Simulation summary

crystal, symmetry, case, functional, theoretical minimum direct energy gap [eV], strain energy [meV/atom], avg. in-plane stress (+ = tension) [GPa]
rhombohedral LiH, No. 160, "biaxially strained by -4.5% in the (0001) plane, cell otherwise fixed", TPSSh, 4.379, 19.35, -7.171